Calculated properties

1. RbGaSb4 (Pnma, orthorhombic), temperature: 600, bands: hse06, carriers: electrons, doping: 19: r²SCAN's bands fitted to HSE06's (with spin-orbit coupling) band gap of the bands used, in HSE06 with spin-orbit coupling 0.79 eV
2. AuAlTe2 (Ibam, orthorhombic), temperature: 600, bands: hse06, carriers: electrons, doping: 19: r²SCAN's bands fitted to HSE06's (with spin-orbit coupling) band gap of the bands used, in HSE06 with spin-orbit coupling 1.36 eV
3. CsBiUO6 (Imma, orthorhombic), temperature: 900, bands: hse06, carriers: electrons, doping: 19: r²SCAN's bands fitted to HSE06's (with spin-orbit coupling) band gap of the bands used, in HSE06 with spin-orbit coupling 2.20 eV
4. Ag2ZnGeTe4 (Pc), temperature: 900, bands: hse06, carriers: holes, doping: 19: r²SCAN's bands fitted to HSE06's (with spin-orbit coupling) band gap of the bands used, in HSE06 with spin-orbit coupling 0.82 eV
5. Ag2CdGeTe4 (Pc, monoclinic): r²SCAN's bands fitted to HSE06's (with spin-orbit coupling) band gap of the bands used, in HSE06 with spin-orbit coupling 0.67 eV
6. ordered PbSn0.5Ge0.5Te2 (Cm, monoclinic), temperature: 600, bands: hse06, carriers: electrons, doping: 19: r²SCAN's bands fitted to HSE06's (with spin-orbit coupling) band gap of the bands used, in HSE06 with spin-orbit coupling 0.41 eV
7. Tl2SiTe3 (P21/c, monoclinic), temperature: 600, bands: hse06, carriers: electrons, doping: 19: r²SCAN's bands fitted to HSE06's (with spin-orbit coupling) band gap of the bands used, in HSE06 with spin-orbit coupling 0.77 eV
8. Ag2CdGeS4 (I-42m), temperature: 900, bands: hse06, carriers: holes, doping: 19: r²SCAN's bands fitted to HSE06's (with spin-orbit coupling) band gap of the bands used, in HSE06 with spin-orbit coupling 1.63 eV
9. CsSn2GeSb3 (Pnma, orthorhombic), temperature: 900, bands: hse06, carriers: electrons, doping: 19: r²SCAN's bands fitted to HSE06's (with spin-orbit coupling) band gap of the bands used, in HSE06 with spin-orbit coupling 0.95 eV
10. ZnSb2 (Pna21): r²SCAN's bands fitted to HSE06's (with spin-orbit coupling) band gap of the bands used, in HSE06 with spin-orbit coupling 1.15 eV
11. Sc5Pt2Au3PbSn2Bi2 (Imm2, orthorhombic), temperature: 300, bands: hse06, carriers: holes, doping: 19: r²SCAN's bands fitted to HSE06's (with spin-orbit coupling) band gap of the bands used, in HSE06 with spin-orbit coupling 0.26 eV
12. ordered Mg0.25Cd0.75Te2 (R-3, rhombohedral), temperature: 900, bands: hse06, carriers: electrons, doping: 19: r²SCAN's bands fitted to HSE06's (with spin-orbit coupling) band gap of the bands used, in HSE06 with spin-orbit coupling 1.09 eV
13. RaTe3 (P-421m), temperature: 600, bands: hse06, carriers: holes, doping: 19: r²SCAN's bands fitted to HSE06's (with spin-orbit coupling) band gap of the bands used, in HSE06 with spin-orbit coupling 1.40 eV
14. Ag3Au3Sn10P12 (R3m), temperature: 600, bands: hse06, carriers: holes, doping: 19: r²SCAN's bands fitted to HSE06's (with spin-orbit coupling) band gap of the bands used, in HSE06 with spin-orbit coupling 0.89 eV
15. Ag2CdNiO4 (P2/c, monoclinic), temperature: 600, bands: hse06, carriers: electrons, doping: 19: r²SCAN's bands fitted to HSE06's (with spin-orbit coupling) band gap of the bands used, in HSE06 with spin-orbit coupling 1.09 eV
16. chalcopyrite silver indium telluride, temperature: 600, bands: hse06, carriers: holes, doping: 19: r²SCAN's bands fitted to HSE06's (with spin-orbit coupling) band gap of the bands used, in HSE06 with spin-orbit coupling 0.75 eV
17. KBaBiUO7 (Imma, orthorhombic), temperature: 900, bands: hse06, carriers: electrons, doping: 19: r²SCAN's bands fitted to HSE06's (with spin-orbit coupling) band gap of the bands used, in HSE06 with spin-orbit coupling 2.56 eV
18. ordered Hg0.5Zn0.5Te (I-42d, tetragonal): r²SCAN's bands fitted to HSE06's (with spin-orbit coupling) band gap of the bands used, in HSE06 with spin-orbit coupling 0.70 eV
19. NaAg3NiPdO6 (R3c, rhombohedral), temperature: 600, bands: hse06, carriers: electrons, doping: 19: r²SCAN's bands fitted to HSE06's (with spin-orbit coupling) band gap of the bands used, in HSE06 with spin-orbit coupling 1.54 eV
20. ordered W0.5Mo0.5O3 (Pc, monoclinic), temperature: 900, bands: hse06, carriers: electrons, doping: 19: r²SCAN's bands fitted to HSE06's (with spin-orbit coupling) band gap of the bands used, in HSE06 with spin-orbit coupling 3.03 eV
21. ZnInON (Pca21, orthorhombic): r²SCAN's bands fitted to HSE06's (with spin-orbit coupling) band gap of the bands used, in HSE06 with spin-orbit coupling 1.34 eV
22. Ag2CdP8 (P21/c), temperature: 300, bands: hse06, carriers: holes, doping: 19: r²SCAN's bands fitted to HSE06's (with spin-orbit coupling) band gap of the bands used, in HSE06 with spin-orbit coupling 1.16 eV
23. SnGeSe2 (R3m), temperature: 900, bands: hse06, carriers: holes, doping: 19: r²SCAN's bands fitted to HSE06's (with spin-orbit coupling) band gap of the bands used, in HSE06 with spin-orbit coupling 0.46 eV
24. ordered Sn0.5Ge0.5Te0.5S0.5 (R3m, rhombohedral), temperature: 300, bands: hse06, carriers: holes, doping: 19: r²SCAN's bands fitted to HSE06's (with spin-orbit coupling) band gap of the bands used, in HSE06 with spin-orbit coupling 0.49 eV
25. InRhS3 (I41/amd), temperature: 600, bands: hse06, carriers: electrons, doping: 19: r²SCAN's bands fitted to HSE06's (with spin-orbit coupling) band gap of the bands used, in HSE06 with spin-orbit coupling 1.64 eV
26. LiMoO2 (P-1, triclinic): r²SCAN's bands fitted to HSE06's (with spin-orbit coupling) band gap of the bands used, in HSE06 with spin-orbit coupling 1.81 eV
27. alpha-mercury sulfide, temperature: 900, bands: hse06, carriers: electrons, doping: 19: r²SCAN's bands fitted to HSE06's (with spin-orbit coupling) band gap of the bands used, in HSE06 with spin-orbit coupling 2.20 eV
28. AgAuAs2Te2 (Cc), temperature: 600, bands: hse06, carriers: holes, doping: 19: r²SCAN's bands fitted to HSE06's (with spin-orbit coupling) band gap of the bands used, in HSE06 with spin-orbit coupling 0.89 eV
29. MgCd4Te5 (I-4m2): r²SCAN's bands fitted to HSE06's (with spin-orbit coupling) band gap of the bands used, in HSE06 with spin-orbit coupling 1.56 eV
30. PtGeTe (Pca21, orthorhombic), temperature: 600, bands: hse06, carriers: holes, doping: 19: r²SCAN's bands fitted to HSE06's (with spin-orbit coupling) band gap of the bands used, in HSE06 with spin-orbit coupling 0.33 eV
31. Ca3Hg3Sb4 (I-43d, cubic), temperature: 300, bands: hse06, carriers: electrons, doping: 19: r²SCAN's bands fitted to HSE06's (with spin-orbit coupling) band gap of the bands used, in HSE06 with spin-orbit coupling 0.46 eV
32. ZnAu2O4 (C2/m, monoclinic), temperature: 900, bands: hse06, carriers: electrons, doping: 19: r²SCAN's bands fitted to HSE06's (with spin-orbit coupling) band gap of the bands used, in HSE06 with spin-orbit coupling 2.45 eV